reactant-side complex (gas-phase protolysis, SiCl(OH)<sub>3</sub> + H<sub>2</sub>O → Si(OH)<sub>4</sub> + HCl), multiplicity = 1 / PW6B95-D3(BJ)//ωB97X-D3(BJ) (remark: not checked against measurements) / enthalpy at 298 K relative to the separated reactants: -26.1 kJ/mol
reactant complex of the gas-phase silylation MoO2(acac)2 + SiHCl3 → MoO2(SiCl3)(acac) + Hacac, singlet; Hacac: acetylacetone (enol), acac: acetylacetonate / PW6B95-D3(BJ)//ωB97X-D3(BJ) (remark: not checked against measurements) / enthalpy at 298 K relative to the separated reactants: -28.9 kJ/mol
reactant complex of the gas-phase protolysis Ti(N(CH3)2)3Cp + CH3OH → Ti(N(CH3)2)3(CH3O) + CpH, multiplicity = 1 / r2SCAN-D4//ωB97X-D3(BJ) (remark: not checked against measurements) / enthalpy at 298 K relative to the separated reactants: -28.9 kJ/mol
reactant complex (RC) for the ligand-exchange reaction SnCl<sub>2</sub> + AlH(CH<sub>3</sub>)<sub>2</sub> → SnHCl + Al(CH<sub>3</sub>)<sub>2</sub>Cl in the gas phase, multiplicity = 1 / ωB97M-V//ωB97X-D3(BJ) (remark: not checked against measurements) / enthalpy at 298 K relative to the separated reactants: -80.7 kJ/mol
reactant complex of the gas-phase addition Nb((CH3)3CN)(N(CH3)2)3 + N2H4 → Nb((CH3)3CNH)(N(CH3)2)3(NH2NH), multiplicity = 1 / PW6B95-D3(BJ)//ωB97X-D3(BJ) (remark: not checked against measurements) / enthalpy at 298 K relative to the separated reactants: -32.1 kJ/mol
reactant complex of the gas-phase ligand exchange Sn(N(CH3)2)4 + Al(CH3)3 → Sn(N(CH3)2)3(CH3) + Al(N(CH3)2)(CH3)2, multiplicity = 1 / ωB97M-V//ωB97X-D3(BJ) (remark: not checked against measurements) / enthalpy at 298 K relative to the separated reactants: -113.7 kJ/mol
reactant complex of the gas-phase reaction MoCp2 + Si(OH)(OSiH3)3 → MoH(OSi(OSiH3)3)Cp2, triplet; second reactant: a molecular model of a lone silanol; surface modeled: silica / PBE0-D3(BJ)//ωB97X-D3(BJ) (remark: not checked against measurements) / enthalpy at 298 K relative to the separated reactants: -45.7 kJ/mol
reactant complex of the gas-phase abstraction Ni(Me-amd)2 + H → Ni(CH3NC(CH3)NCH2)(Me-amd) + H2, doublet; Me-amd: N,N'-dimethylacetamidinate / PW6B95-D3(BJ)//ωB97X-D3(BJ) (remark: not checked against measurements) / enthalpy at 298 K relative to the separated reactants: -101.3 kJ/mol